DFT results

the isomerization of adsorbed cyclo[BBB] to adsorbed open-chain BBB on the (101̄5) surface of ruthenium was studied in harmonic transition-state theory on optB88-vdW//rev-vdW-DF2 (remark: the same calculation in rev-vdW-DF2 missed its lab check on barriers), where its log10(kf/s⁻¹) at 200 °C equals 10.6, its log10(kf/s⁻¹) at 300 °C equals 11.1, its log10(kf/s⁻¹) at 400 °C equals 11.4 and its 300 °C reverse rate constant, log10(k/s⁻¹) equals 5.3.

Within harmonic transition-state theory on rev-vdW-DF2, the decomposition of surface-bound MoO₂Cl to surface-bound MoO₂ and chlorine adatom on Mo(321) (remark: this method missed its lab check on barriers) is found to have a log10(kf/s⁻¹) at 200 °C of 10.6, a log10(kf/s⁻¹) at 300 °C of 10.9, a log10(kf/s⁻¹) at 400 °C of 11.2 and a lg(k_rev/s⁻¹) at 300 °C, site-normalised, unit coverages of 2.9.